Task: estimate the HSE06 on r2SCAN geometries result for the 12 Zn atoms in amorphous InGaZnO_x (In/Ga/Zn molar ratio 4/1/1) (defect-free, quenched sample 3) (remark: such values missed their lab check; a learned potential made the glass).
Answer: mean abs(C_Q) of Zn-67 over all sites 22.0 MHz, mean zinc-67 quadrupolar coupling magnitude C_Q for the 9 atoms with 4 oxygen nearest neighbours 21.0 MHz and mean zinc-67 quadrupolar coupling magnitude C_Q for the 3 atoms with 5 oxygen nearest neighbours 25.0 MHz

Q: What does rev-vdW-DF2//r2SCAN+rVV10 give for the reaction imidazole → N2C3H3* + H* (by N-H scission) on a-HfO2 with a surface OH coverage of 6.7 per nm² (1.19 nm² cell) (remark: not checked against measurements; one patch of a glass that a learned potential made)?
A: The reaction energy from the separated reactants to the adsorbed products is -0.68 eV.

Q: What does optB88-vdW//r2SCAN+rVV10 give for dichlorobis(cyclopentadienyl)hafnium adsorbed on a full inhibitor layer of (dimethylamino)trimethylsilane (bound by SiMe3(NMe2) → SiC5H14N* + ½ H2; 1.9 per nm²), less one molecule per cell, on bare Ru(0001) (1.57 nm² cell) (remark: not checked against measurements)?
A: The molecular adsorption energy (negative if bound) is -1.51 eV.

Q: What does harmonic transition-state theory on r2SCAN+rVV10//rev-vdW-DF2 give for the reaction cyclo[CH(SiCl)CHCHCHCH]* → cyclo[CH(Si)CHCHCHCH]* + Cl* on Si-terminated C49-TiSi2(021) (axes a < c < b) (remark: the same calculation in rev-vdW-DF2 missed its lab check on barriers)?
A: The log₁₀ of the forward rate constant kf (s⁻¹) at 200 °C is 5.0, the log₁₀ of the forward rate constant kf (s⁻¹) at 300 °C is 6.3, the log₁₀ of the forward rate constant kf (s⁻¹) at 400 °C is 7.2 and the log10 of the reverse rate constant in s⁻¹ at 300 °C, per site at unit coverages is 2.6.

Q: What does ωB97M-V//ωB97X-D3(BJ) give for the gas-phase dissociation GaMe2(OH2)⁺ → GaMe(OH2)⁺ + CH3 (remark: not checked against measurements)?
A: The energy of dissociation at 0 K is 3.41 eV.

Q: What does r2SCAN+rVV10 give for tetragonal (P42/nmc) Hf0.5Zr0.5O2 with Ba on 3.12% of the cation sites and compensating vacancies on 1.56% of the O sites (clamped to the polar phase's (001) plane at +3% biaxial strain, in its own lowest orientation, one quasi-random Zr16Hf15BaO63 cell) (remark: this method missed its lab check; the tetragonal cell is distorted, and is tetragonal only on average; linear only in small fields)?
A: The mean strain-clamped static permittivity, electronic plus ionic is 33.4, the static permittivity normal to the film at fixed strain, with its fourfold axis in the film's plane is 38.6, the smallest eigenvalue of the static εr tensor at zero strain change is 22.2, the intermediate principal component of the static permittivity tensor (clamped) is 38.6 and the maximum principal value of the clamped static dielectric tensor (constant strain) is 39.3.

Q: What does r²SCAN give for an O atom (bonded to 1 Ga and 2 Zn; 2.80 Å from the defect) at an O vacancy (charge +2; the missing O was bonded to 2 In, 1 Ga and 1 Zn; nearest metals Ga at 2.1 Å, Zn at 2.4 Å, In at 2.4 Å, In at 2.6 Å and Ga at 3.2 Å) in amorphous InGaZnO_x (In/Ga/Zn molar ratio 2/1/2) (remark: not checked against measurements; a learned potential made the glass; without the cell's charged background, about 0.2 eV higher per unit of positive charge; with the core hole its sign may differ)?
A: The initial-state O 1s core-level binding energy shift relative to the O average in the defect-free film is -0.24 eV and the change in the atom's initial-state O 1s binding energy on introducing the defect is 0.14 eV.

Task: estimate the scalar-relativistic ωB97M-V result for the hydrogen–arsenic neutral-atom pair in isolation (lowest electronic state found, relative to the separate atoms) (remark: not checked against measurements).
Answer: pair potential V(r) at r = 0.25 Å 430.7 eV, pair potential V(r) at r = 0.3 Å 280.8 eV, pair potential V(r) at r = 0.35 Å 192.8 eV, pair potential V(r) at r = 0.4 Å 138.2 eV, pair potential V(r) at r = 0.45 Å 102.4 eV and pair potential V(r) at r = 0.5 Å 77.59 eV

Task: estimate the r2SCAN+rVV10 result for polar orthorhombic (Pca21) Hf0.5Zr0.5O2 with Zn on 3.12% of the cation sites and compensating vacancies on 1.56% of the O sites (stress-free, one quasi-random Zr16Hf15ZnO63 cell, single domain, axis 1 the long one and 3 along the polarization as counted from fluorite) (remark: not checked against measurements).
Answer: piezoelectric stress constant e33 -1.39 C/m², piezoelectric stress constant e31 -1.53 C/m², piezoelectric stress constant e32 -1.67 C/m², piezoelectric stress constant e15 -0.21 C/m² and piezoelectric stress constant e24 0.65 C/m²

Q: What does r2SCAN+rVV10 give for coherently strained Ti on Pd(111) (remark: this method missed its lab check on wetting; the program warned about an electronic state; the slab's magnetism may be an artefact)?
A: The differential formation energy per atom of monolayer 1, unstrained bulk metal reference (wetting if negative) is -0.30 eV, the ΔEf (ML 2) per atom vs. unstrained bulk metal is -0.07 eV, the Δγ for the first monolayer, bulk-metal reference is -0.73 J/m², the monolayer binding energy per adatom, relative to atoms in vacuum, for the first ML (> 0 if bound) is 5.17 eV and the energy per atom to bury the first monolayer beneath the top substrate layer is -1.13 eV.

Task: estimate the RPBE + harmonic transition-state theory on rescaled rev-vdW-DF2 geometries and vibrations result for inward hopping of N at the Si termination of ZrSi2(021) (axes c < a < b, 1.6 N atoms/nm², from its most stable site on the surface to that up to 2.58 Å deep) (remark: not checked against measurements).
Answer: log10 of the rate coefficient in 1/s at 200 °C -1.8, log10 of the rate coefficient in 1/s at 300 °C 0.8 and log10 of the rate coefficient in 1/s at 400 °C 2.6

Task: estimate the HSE06 on r2SCAN+rVV10 geometries result for an isolated TiO2(001) slab of 6 cation layers cleaved from bulk anatase (I41/amd) (at -2% biaxial strain, bare) (remark: this method missed its lab check; the k-mesh can miss a band edge).
Answer: ionisation energy from the bulk band edge (mean of both faces) 8.14 eV

Q: What does r2SCAN + Boltzmann transport with a constant relaxation time give for Pt2NiGe (Fmmm) (r2SCAN structure, axes a < b < c) (remark: this method missed its lab check on Hall coefficients for a constant mean free path; the mean Hall coefficient's sign depends on the scattering that is assumed)?
A: The ordinary low-field Hall coefficient RH for B ∥ a at 295 K (negative for electrons) is 8.16 ×10⁻¹⁰ m³/C, the ordinary Hall effect (OHE) coefficient in a weak b-axis magnetic field at 295 K (negative for electrons) is 2.92 ×10⁻¹⁰ m³/C, the 295 K low-field ordinary Hall coefficient (B along c, electrons negative, holes positive) is -10.8 ×10⁻¹⁰ m³/C and the 295 K ordinary Hall coeff. (low field, avg. over directions, − for electrons, + for holes) is 0.086 ×10⁻¹⁰ m³/C.

Q: What does CCSD(T)//ωB97X-D3(BJ) give for the gas-phase bond fission of RhCl(NH2) yielding Rh(NH2) + Cl (remark: not checked against measurements; a ground state's spin is unsure)?
A: The bond strength (BDE, 0 K) is 3.49 eV.

Task: estimate the rev-vdW-DF2 result for atomic fluorine on the Ru/Si-terminated (110) face of CsCl-structured RuSi (0.97 nm² cell).
Answer: Φ at 8.2 adsorbates per nm² 6.96 eV and q_Bader per adsorbate (average, 8.2 nm⁻²) -0.83 e

Q: What does r2SCAN+rVV10 give for wz-AlN:Ca,Ta with 8.33% Ca and 4.17% Ta as percentages of all cation sites (stress-free, one quasi-random Al42Ca4Ta2N48 cell, single domain) (remark: not checked against measurements)?
A: The elastic stiffness C11 is 341 GPa, the elastic stiffness C12 is 136 GPa, the elastic stiffness C13 is 117 GPa, the elastic stiffness C33 is 302 GPa and the elastic stiffness C44 is 104 GPa.